Simulation summary

| crystal | space group | method | computed band gap Eg [eV] |
|---|---|---|---|
| hexagonal Mn2Ge | P63/mmc | HISS | 0.00 |
| tetragonal MgCdSi2Sb4 | I-4 | HSE06 | 1.28 |